With r2SCAN, with a core hole, we obtain for BiNbS2 (space group P-6m2) (element: Bi) an average Bi 4f7/2 core-electron binding energy (CEBE) in the core-hole approach of 157.48 eV and a site-to-site spread in Bi 4f7/2 binding energy (max − min) of 0.00 eV.
Calculations on ScBe2Ge2 (space group P-3m1, trigonal) with r2SCAN yield a ΔH_f of -0.26 eV per atom.
With r2SCAN, we obtain for SrPo2Te2 (space group P4/nmm, tetragonal) (spin-restricted) a mean atomic volume of 36.8 Å3/atom.
With at 0 K, the Pockels tensor, we obtain for Rb2AgVSe4 (space group Fddd) a largest linear electro-optic coefficient at constant strain of 0.00 pm/V, a best-direction ratio of clamped n³r to the dielectric constant along the field of 0.00 pm/V and a maximum n³r (clamped) of 0.00 pm/V.